Calculated properties

At the HSE level, AlP in P4₂/mnm, #136 (on the lattice of AlAs) shows a mean nearest-neighbour (NN) spacing of 2.453 Å and an average nearest-neighbor distance at the 4-coordinate P site of 2.461 Å.
At the DFT-LDA level, CaZnP in C2/m, #12 (+2% uniaxial strain along [010]) shows a strain energy per atom of 1.732 meV atom⁻¹ and a uniaxial stress σ (positive in tension) of 1.429 GPa.